Calculated properties

La2FeAlO6 (space group P4/mmm), at 3 GPa
functional: DFT-PBE
remark: doubtful
net magnetization: 0.25 μ_B/atom

Na2In3Sn2Pb (space group Pmmm)
functional: DFT-PBE
mean atomic volume: 27.0 Å³/atom

AlLuTa2O8 (aluminum lutetium tantalum oxide) (space group P2)
functional: DFT-r2SCAN
hole eff. mass (directional harmonic avg.): 1.710 mₑ

WSSe, two-dimensional crystal
functional: revPBE
remark: doubtful
electron affinity χ: 3.33 eV

sodium hexafluoroarsenate (space group Fm-3m)
functional: r2SCANh
calculated band gap: 6.97 eV

K3TaO8 (space group I-42m), +0.8% biaxial strain in the (001) plane
functional: DFT-PBEsol
hole eff. mass (directional harmonic avg.): 3.718 mₑ
E_strained − E_unstrained: 0.393 meV per atom
mean biaxial stress (tension positive): 0.766 GPa

GaIn2P2As (space group Imm2)
functional: DFT-r2SCAN
remark: without LO-TO splitting
highest-frequency Γ mode without LO–TO splitting: 355 cm-1

aluminum antimonide (space group P6_3/mmc)
functional: rSCAN
remark: doubtful: it includes the strain energy of another functional's geometry
energy relative to wurtzite: 277.0 meV per atom

Al4P3As (space group Pm)
functional: DFT-PBEsol
static dielectric constant: 10.9

CdGePAs (space group R3m), -3% uniaxial deformation along [0001]
functional: DFT-PBEsol
average transverse strain: 0.982 %

Ru-In compound RuIn3 (space group P4_2/mnm), +3.6% equibiaxial strain in (001)
functional: MACE-MPA-0 (machine-learned potential)
mean atomic volume: 23.5 Å³/atom

quartz-type germania
functional: DFT-PBEsol
cell length a: 4.988 Å
lattice parameter c: 5.692 Å
D_calc: 4.251 g cm⁻³
mean nearest-neighbour distance: 1.752 Å
minimum distance from Ge to any other atom: 1.752 Å
observed: a = 4.98 Å (quartz), density 4.21 g/cm³ (trigonal)

ScTaIn2As2 (scandium tantalum indium arsenide) (space group F222)
functional: PBEsol+SOC
density of states within about 0.2 eV of the Fermi energy: 0.473 states/eV per atom

chalcopyrite magnesium silicon arsenide
functional: PBE+D2
hole eff. mass (directional harmonic avg.): 0.214 mₑ

ZnSiO3 (space group C2/m), +3% uniaxial strain along [010], other dimensions held
functional: HSE06@PBE
calculated band gap: 4.32 eV

WMoN2 (tungsten molybdenum nitride) (space group P-3m1), [0001] axis strained by +3%, remaining dimensions unchanged
functional: PW91
density of states within about 0.2 eV of the Fermi energy: 0.489 states/eV per atom
mean Fermi velocity ⟨v_F⟩: 6.871 10⁵ m/s